Simulation summary

formula & symmetry & case & theory & remark & result \\
\hline
cubic Pt & #225 & (001)[110] shear loading, all other σ$_{ij}$ = 0 & r2SCAN meta-GGA & a lower, probably false magnetic state was set aside; past the first instability in r2SCAN & stored elastic energy under 17.5% shear deformation 48.5 meV per atom \\
isolated Br⁰–Ag⁰ atom pair & - & lowest electronic state found, head-on collision, vs. center-of-mass energy & scalar-relativistic PBE0 & not checked against measurements & distance of closest approach at 1 eV 1.842 Å; distance of closest approach at 3 eV 1.761 Å; distance of closest approach at 10 eV 1.598 Å; distance of closest approach at 30 eV 1.385 Å; distance of closest approach at 100 eV 1.126 Å; distance of closest approach at 300 eV 0.900 Å \\
the aqueous cleavage of the Si-H bond of Si-H on the dimer of a nine-atom cage cut from Si(100) and capped with H (a cluster model of silicon) by water & - & 3 further explicit waters, in pure water, associative path & LC-ωPBE-D3(BJ)/SMD//B3LYP-D4 & this method missed its lab check & G(reactant complex) − G(separated reactants) at 25 °C 19.8 kJ mol⁻¹; G$_{rel}$ of the intermediate (adduct, 25 °C, separated reactants as reference) 123.1 kJ mol⁻¹; free-energy change at 25 °C on going from the separated reactants to the second transition state (in which Si–H breaks and 2 H transfers occur) 140.4 kJ mol⁻¹; ΔG$_{PC}$ relative to isolated reactants (T = 25 °C) -18.3 kJ mol⁻¹ \\
Si2N2O & Cmc21 & N on O's site next to interstitial H, charge 0, Cs symmetry, local vibrational mode: the 2nd highest of 2, a bend or wag of H across its bond to N & r2SCAN meta-GGA & may lie within the host's longitudinal optical band & isotopic shift in harmonic frequency on replacing the defect's ¹⁴N with ¹⁵N -9.1 cm⁻¹ \\
m-HfO$_{2}$ & - & point defect $\mathrm{V_{Hf}}$, charge -1, spin 1/2, about C1 symmetry, nucleus: Hf with 7 O at 2.04 to 2.36 Å, 3.3 Å from the atom with the most spin & HSE06 hybrid DFT & the state is in doubt; the isotropic part lacks core polarization & Hf-177 isotropic HFCC -3.73 MHz; ¹⁷⁷Hf dipolar HFC A$_{dip}$ (A∥ = A$_{iso}$ + 2A_dip) 0.15 MHz \\
first activated complex formed when an aqueous HF$_{2}$⁻ ion breaks the gallium–arsenic bond of the GaAs model compound Ga(OH)$_{2}$(H$_{2}$O)-AsH$_{2}$ & - & 3 further explicit waters, etchant at 1 mol/L, a path on which the metal first binds the new group; at this point: Ga-F forms & B3LYP-D4/C-PCM & - & Ga–As distance to the leaving group 2.423 Å; magnitude of the imaginary wavenumber 100 cm⁻¹; gallium–fluorine separation along the forming bond 2.667 Å; angle of the bond being formed to the leaving-group bond 85 ° \\
low-density SiO$_{2}$ glass & - & one CO molecule, most favorable site in one cell, center to nearest glass atom 3.28 Å before insertion, shortest contact after insertion 3.23 Å for C–O & rev-vdW-DF2 on r2SCAN+rVV10 geometries & not checked against measurements; the glass is a bond-switching model & E$_{sol}$ (vs. free gas, < 0 if bound) -0.28 eV \\
wurtzite GaN co-doped with Zn on 2.08% of cation sites and O on 2.08% of anion sites & - & unstressed, one Ga$_{47}$ZnN$_{47}$O SQS, uniform polarity inversion across the flat-layer hexagonal state & HSE06 on r2SCAN+rVV10 geometries & - & calculated bandgap (at the transition state) 2.7 eV \\
wurtzite ZnO & P63mc & In on Zn's site next to N on O's site, charge 0, atom: In with 1 N at 2.04 Å and 3 O at 2.09 Å, part of the defect & r2SCAN ΔSCF & such values missed their lab check, which had only other elements & In 3d XPS chemical shift vs. In on the Zn site (q = +1) -1.02 eV; In 3d initial-state CLS vs. In_Zn (q = +1) -0.89 eV; final-state screening term in ΔE$_{B}$(In 3d) relative to In_Zn(q = +1) -0.13 eV \\
amorphous Si$_{3}$N$_{4}$ surface with 4.3 NH$_{2}$ nm⁻² and 4.3 NH nm⁻² & - & reaction [C4H10O3Si]H* + Hf(NMe2)4 → [C4H10O3Si]Hf(NMe2)3* + HNMe2 (Hf(NMe2)4 = tetrakis(dimethylamido)hafnium) at a full inhibitor layer of butyltrihydroxysilane (bound by Si(nBu)(OH)3 + NH2* → SiC4H11O3* + NH3; 3.4 per nm²), less one molecule per cell,, A = 1.16 nm² per cell & r2SCAN+rVV10 & an unconfirmed saddle; one patch of a glass that a learned potential made; the reference layer relaxed to a lower form; the slab has a lower form & atoms-in-molecules (AIM) charge of the reacting O atom at the transition state -1.52 e; atoms-in-molecules (AIM) charge of the reacting H atom at the transition state 0.59 e; atoms-in-molecules (AIM) charge of the reacting Hf atom at the transition state 2.44 e; atoms-in-molecules (AIM) charge of the reacting N atom at the transition state -1.27 e \\
w-CoO(0001) with a bridging OH density of 5.7 × 10¹⁴ cm⁻² (Co native oxide model) & - & reaction RuCp2 → Ru(C5H5)* + C5H5* (RuCp2 = bis(cyclopentadienyl)ruthenium), A = 1.40 nm² per cell & optB88-vdW//r2SCAN+rVV10 & not checked against measurements; this method nearly closes the oxide's gap & ΔE$_{r}$ for forming the adsorbed products from the non-interacting reactants 0.34 eV \\
H_i in a-Ga-Zn-O (Ga:Zn = 5:1) & - & independent structural model 6 with 174 atoms & r2SCAN meta-GGA & a learned potential made the glass; not checked against measurements & mean energy over all O sites relative to the most stable form found, charge +1 1.37 eV; standard deviation of the energy over all O sites, charge +1 0.41 eV \\
free-standing ZrO$_{2}$ slab (parent phase: polar orthorhombic Pca21, orientation: (101), cation layers: 8) & - & polarization axis c, +1.5% applied biaxial strain, 1 OH⁻ bound to the positively poled surface and as many H⁺ to the negatively poled one per 38 Å² cell & one-shot HSE06 on r2SCAN+rVV10 orbitals and geometries & not checked against measurements; sensitive to the arrangement of H; the k-mesh can miss a band edge & ionisation energy of the positively polarised face 7.70 eV; IE of the P⁻ face 6.25 eV; EA (positive polar face) 3.02 eV; χ (P⁻ surface) 1.58 eV; calculated bandgap (counting any surface states) 4.7 eV \\
gas-phase ligand-exchange reaction Nb(CH$_{3}$)$_{3}$Cl$_{2}$ + BH$_{3}$ → NbH(CH$_{3}$)$_{3}$Cl + BH$_{2}$Cl & - & - & collision-limit rate theory on PW6B95-D3(BJ)//ωB97X-D3(BJ) & not checked against measurements; no saddle was found, and the real rate may be far lower; the pair may be trapped as a complex & log10 of an upper limit on the rate constant (cm³ molecule⁻¹ s⁻¹) at 100 °C in the high-pressure limit -17.6; log10 of an upper limit on the rate constant (cm³ molecule⁻¹ s⁻¹) at 200 °C in the high-pressure limit -15.4; log10 of an upper limit on the rate constant (cm³ molecule⁻¹ s⁻¹) at 300 °C in the high-pressure limit -14.0; log10 of an upper limit on the rate constant (cm³ molecule⁻¹ s⁻¹) at 400 °C in the high-pressure limit -13.0 \\
splitting of an adsorbed CCHCHCHCHC molecule into 2 CHCHC adspecies on Ru(10$\bar{1}$5) & - & - & harmonic transition-state theory on r2SCAN+rVV10//rev-vdW-DF2 & the same calculation in rev-vdW-DF2 missed its lab check on barriers & log₁₀ of the forward rate constant k$_{f}$ (s⁻¹) at 200 °C 5.8; log₁₀ of the forward rate constant k$_{f}$ (s⁻¹) at 300 °C 7.0; log₁₀ of the forward rate constant k$_{f}$ (s⁻¹) at 400 °C 7.9; common logarithm of the rate constant of the back reaction in s⁻¹ per site, at 300 °C and unit coverages 4.0 \\
•N=Si2 center near the Si$_{3}$N$_{4}$ interface with polar Al$_{0.25}$Ga$_{0.75}$N surfaces & - & 3.3 Å into the amorphous Si3N4 from interface 1, the metal face, (0001), of Al0.25Ga0.75N against Si3N4 & HSE06 hybrid DFT & one site in one model; the glass itself may hold the carrier; the defect moves or rebonds away from this site; this method missed its lab check & 0/-1 CTL relative to the Al$_{0.25}$Ga$_{0.75}$N VBM 0.91 eV; (0/-1) charge transition level below the CBM of Al$_{0.25}$Ga$_{0.75}$N 2.81 eV; E(0/-1) − E$_{V}$, with E$_{V}$ of amorphous Si$_{3}$N$_{4}$ 0.30 eV; depth of the (0/-1) defect level below the conduction band edge of amorphous Si$_{3}$N$_{4}$ 4.14 eV \\
CHF$_{2}$_ads on iridium (211) & - & - & r2SCAN+rVV10//rev-vdW-DF2 & the same calculation in rev-vdW-DF2 missed its lab check & formation energy relative to HF(g), CH$_{4}$(g) and H$_{2}$(g) 1.26 eV \\
NH at an selenium site in freestanding monolayer 2H-WSe$_{2}$ & - & - & HSE06 hybrid DFT & a lower bound, as the guest's own compounds aren't counted; not checked against measurements & neutral-defect formation energy (tungsten-rich, N from gaseous N$_{2}$, H from gaseous H$_{2}$) -1.02 eV; neutral-defect formation energy (selenium-rich, N from gaseous N$_{2}$, H from gaseous H$_{2}$) -0.05 eV \\
AlN & - & point defect $\mathrm{Ce_{Al}}$ & HSE06 hybrid DFT & not checked against measurements & ZPL energy for electron capture by the +1 charge state 3.08 eV; Franck–Condon relaxation energy on electron trapping by the +1 charge state 0.75 eV; avg. phonon energy (e⁻ capture at q = +1) 91 meV; lower limit on the Huang–Rhys factor for electron capture by a center of charge +1 8.2; classical nonradiative multiphonon (NMP) barrier for electron capture in charge state +1 1.81 eV; emission peak energy for radiative electron capture in charge state +1 2.33 eV \\
interstitial H near the interfaces of HfO$_{2}$ on an interfacial SiO$_{2}$ layer on Si(001) & - & 0.7 Å deep in the Si from interface 1, upper Si(001) surface facing SiO$_{2}$, bonds to 2 Si at charge +1 vs. 1 Si at charge -1 & HISS & one site in one model; a metastable level in HSE06; the same calculation in HSE06 missed its lab check & E(+1/0) − E$_{V}$, with E$_{V}$ of Si 1.12 eV; E(0/-1) − E$_{V}$, with E$_{V}$ of Si 1.18 eV \\
bare tungsten(110) & - & reaction HfCp(NMe2)3 → C11H22HfN3* + H* (by C-H scission; HfCp(NMe2)3 = (cyclopentadienyl)tris(dimethylamido)hafnium) at a full inhibitor layer of 3-hexyne (bound by hexyne → C6H9* + ½ H2; 3.4 per nm²), 1.48 nm² supercell, gas pressure 10 Pa & transition-state theory on rev-vdW-DF2//r2SCAN+rVV10 & not checked against measurements; a product has no bond to the surface, and might desorb; assumes that the H is carried off; with estimated vibrations & base-10 logarithm of the per-site net rate in s⁻¹ at 150 °C, assuming no competing reactions -30.2; base-10 logarithm of the per-site net rate in s⁻¹ at 250 °C, assuming no competing reactions -25.8; base-10 logarithm of the per-site net rate in s⁻¹ at 350 °C, assuming no competing reactions -22.8 \\
amorphous InGaZnO$_{4}$ with 6.9×10¹⁴ OH/cm² & - & reaction O-H* + SiMe3(NMe2) → O-SiMe3* + HNMe2 (SiMe3(NMe2) = (dimethylamino)trimethylsilane), A = 1.16 nm² per cell & r2SCAN+rVV10 & one patch of a glass that a learned potential made; the slab has a lower form & Si–O bond length of the newly formed bond in the product 1.67 Å \\
sublimation of CdCl$_{2}$ & - & layered structure, space group R-3m, 1 formula unit per primitive cell & r2SCAN+rVV10//rev-vdW-DF2 & the same calculation in rev-vdW-DF2 missed its lab check on differences between like compounds & static sublimation energy without vibrational contributions 195.3 kJ mol⁻¹; sublimation enthalpy ΔH$_{sub}$ at 298 K 191.8 kJ mol⁻¹ \\
gaseous iPrCp & - & name: isopropylcyclopentadienyl radical & ωB97X-D3(BJ) & - & zero-point energy 4.501 eV \\